{"formula": "SnCl2·2H2O", "sg": "P2_1/c, #14", "xc": "r2SCAN+rVV10", "V/N [Å3/atom]": 14.3}
{"formula": "Sn2AsS", "sg": "R-3m, #166", "xc": "DFT-r2SCAN", "imaginary dielectric function ε2 (interband only) at 0.5 eV": 14, "imaginary dielectric function ε2 (interband only) at 0.75 eV": 3.0, "imaginary dielectric function ε2 (interband only) at 1 eV": 1.3, "imaginary dielectric function ε2 (interband only) at 1.25 eV": 2.4, "imaginary dielectric function ε2 (interband only) at 1.5 eV": 5.5, "imaginary dielectric function ε2 (interband only) at 2 eV": 56}
{"formula": "PbNi2F6", "sg": "P-31m, #162", "xc": "r2SCAN+U", "m* of holes parallel to the (001) plane [m0]": 2.4, "mh* along c [m0]": 1.7}
{"formula": "CaY4Se5", "sg": "I4/m, #87", "xc": "DFT-r2SCAN", "resistivity × MFP, worst axis [×10⁻¹⁶ Ω m²]": 17.0}
{"formula": "CsYHgI6", "sg": "C2, #5", "xc": "r2SCAN+rVV10", "V/N [Å3/atom]": 47.9}
{"formula": "La4TcCl5", "sg": "C2/m, #12", "xc": "r2SCAN+rVV10", "closest La–Tc contact distance [Å]": 2.57, "closest La–Cl contact distance [Å]": 2.89}
{"formula": "Cs2AgI", "sg": "Cmcm, #63", "xc": "r2SCAN+rVV10", "EFG Vzz (Ag) [×10²¹ V/m²]": 8.63, "Ag-site field-gradient asymmetry parameter": 0.72, "EFG Vzz (I) [×10²¹ V/m²]": -0.86, "I-site field-gradient asymmetry parameter": 0.53, "absolute value of the nuclear quadrupole coupling constant of iodine [MHz]": 14.3, "highest-frequency I NQR line [MHz]": 4.08}
{"formula": "Y3RhSn3", "sg": "C2/m, #12", "xc": "DFT-r2SCAN", "electronic DOS at the Fermi energy [per eV per atom]": 0.58}
{"formula": "Pd3Zn", "sg": "I4/mmm, #139", "xc": "DFT-r2SCAN", "Pd 4d partial density of states at the Fermi level per eV per Pd atom": 1.07, "Zn 3d partial density of states at the Fermi level per eV per Zn atom": 0.010}
{"formula": "Cu10MgO2(PO4)6", "sg": "P-1, #2", "xc": "r2SCAN+U", "E_above_hull [meV/atom]": 34, "crystal density [g/cm3]": 4.26}
{"formula": "Mg2ScNpN4", "sg": "P2/m, #10", "xc": "DFT-r2SCAN", "net magnetic moment μ [μB/atom]": 0.25}
{"formula": "LaPdPt", "sg": "Cmcm, #63", "xc": "DFT-r2SCAN", "unscreened Drude plasma frequency ħω_p [eV]": 3.78, "minimum Drude plasma frequency over polarization directions [eV]": 2.86, "lowest plasmon excitation energy [eV]": 10.22, "solar absorptance at zero transmittance [%]": 47, "visible light transmittance of a 10 nm film [%]": 27, "width of the hyperbolic frequency range [eV]": 0.00}
{"formula": "FeGeMoO6", "sg": "P4_2nm, #102", "xc": "r2SCAN+U shifted to the HSE06 gap", "long-wavelength refractive index": 2.48, "high-frequency dielectric constant": 6.15, "refractive index at 589 nm": 2.74, "long-wavelength birefringence": 0.126, "birefringence (λ = 589 nm)": 0.148, "photon energy at which the direct absorption coefficient reaches 1 μm⁻¹ [eV]": 2.41}
{"formula": "Mg2Ir2Zn3", "sg": "C2/m, #12", "xc": "DFT-r2SCAN", "λ at the reflectance dip [nm]": 670, "dip reflectivity R_dip [%]": 50}
{"formula": "YZn3Ga", "sg": "I4mm, #107", "xc": "DFT-r2SCAN", "n(Ga 4p) per atom summed over filled states": 3.3, "Ga 4p-band center vs. EF (occupied states) [eV]": -2.73}
{"formula": "CaOsF6", "sg": "R-3, #148", "xc": "DFT-HSE06", "calculated direct band gap [eV]": 2.36}
{"formula": "SrCaRuO4", "sg": "I4mm, #107", "xc": "DFT-r2SCAN", "ħω_p [eV]": 2.50, "root-mean-square Fermi velocity [×10⁵ m/s]": 3.73, "product of resistivity and mean free path [×10⁻¹⁶ Ω m²]": 31.9, "minimum plasma frequency [eV]": 0.64, "largest principal plasma frequency [eV]": 3.03, "ρλ along the most favorable axis [×10⁻¹⁶ Ω m²]": 22.1}
{"formula": "NbV5Mn6", "sg": "Cmmm, #65", "xc": "DFT-r2SCAN", "Nb 4d partial density of states at the Fermi level per eV per Nb atom": 0.65, "V 3d partial density of states at the Fermi level per eV per V atom": 0.53, "Mn 3d partial density of states at the Fermi level per eV per Mn atom": 0.42}
{"formula": "Hg2Te2Cl", "sg": "P-1, #2", "xc": "r2SCAN+rVV10", "closest Hg–Te contact distance [Å]": 2.69, "closest Hg–Cl contact distance [Å]": 2.82}
{"formula": "Li3Ce3PuSe8", "sg": "R-3m, #166", "xc": "r2SCAN+rVV10", "closest Li–Se contact distance [Å]": 2.87, "closest Pu–Se contact distance [Å]": 2.87, "closest Ce–Se contact distance [Å]": 2.94}
{"formula": "YTaAl", "sg": "P4/nmm, #129", "xc": "DFT-r2SCAN", "real part of the dielectric constant at a wavelength of 633 nm": -1.3, "Im(ε) at 633 nm": 17}
{"formula": "Ti6Al2O", "sg": "Fm-3m, #225", "xc": "DFT-r2SCAN", "solar absorptance at zero transmittance [%]": 43, "visible light transmittance of a 10 nm film [%]": 22, "⟨ε2^inter⟩ (800–2500 nm)": 50}
{"formula": "Pd8ZnSb2", "sg": "C2/m, #12", "xc": "DFT-r2SCAN", "absolute value of the nuclear quadrupole coupling constant of antimony [MHz]": 86.7, "highest-frequency Sb NQR line [MHz]": 25.4}
{"formula": "Ca5Ga2Al3Sn", "sg": "P-6m2", "xc": "DFT-r2SCAN", "absolute value of the nuclear quadrupole coupling constant of aluminum [MHz]": 1.09, "highest-frequency Al NQR line [MHz]": 0.293, "EFG Vzz (Sn) [×10²¹ V/m²]": 2.27, "Sn-site field-gradient asymmetry parameter": 0.00}
{"formula": "LiHoW2O8", "sg": "P2/c", "xc": "DFT-HSE06", "remark": "4f levels left out", "calculated direct band gap [eV]": 5.23, "bandgap calculated with spin–orbit coupling (SOC) [eV]": 5.06, "calculated Eg^dir (with SOC) [eV]": 5.19}
{"formula": "CaMg2Ag", "sg": "P4/nmm, #129", "xc": "DFT-r2SCAN", "real part of the dielectric constant at a wavelength of 633 nm": -17, "Im(ε) at 633 nm": 9.5}
{"formula": "Na2Sr6Rh", "sg": "Fm-3m, #225", "xc": "DFT-r2SCAN", "imaginary dielectric function ε2 (interband only) at 0.5 eV": 75, "imaginary dielectric function ε2 (interband only) at 0.75 eV": 43, "imaginary dielectric function ε2 (interband only) at 1 eV": 21, "imaginary dielectric function ε2 (interband only) at 1.25 eV": 11, "imaginary dielectric function ε2 (interband only) at 1.5 eV": 8.3, "imaginary dielectric function ε2 (interband only) at 2 eV": 4.1}
{"formula": "CsH2Br3", "sg": "C2/c, #15", "xc": "r2SCAN+rVV10", "slope of Eg versus pressure [meV/GPa]": 16.4, "calculated slope of Eg versus the natural logarithm of volume [eV]": -0.17, "calculated dE_g^dir/d ln V [eV]": -0.17, "bulk modulus (K) [GPa]": 10.1}
{"formula": "Na3PdIn2O6", "sg": "C2/m, #12", "xc": "DFT-r2SCAN", "CBM effective mass [m0]": 4.60}
{"formula": "LaAg4", "sg": "I4/mmm, #139", "xc": "DFT-r2SCAN", "intensity reflection coefficient at 450 nm [%]": 44, "intensity reflection coefficient at 550 nm [%]": 65, "intensity reflection coefficient at 633 nm [%]": 71, "intensity reflection coefficient at 650 nm [%]": 72}
{"formula": "TiV2Sb", "sg": "Ama2, #40", "xc": "DFT-r2SCAN", "electronic DOS at the Fermi energy [per eV per atom]": 1.06}
{"formula": "Tl2Ca(SeO3)2", "sg": "C2/m, #12", "xc": "r2SCAN+rVV10", "average Tl Bader charge [e]": 0.76, "average Ca Bader charge [e]": 1.66, "average Se Bader charge [e]": 1.98, "average O Bader charge [e]": -1.19}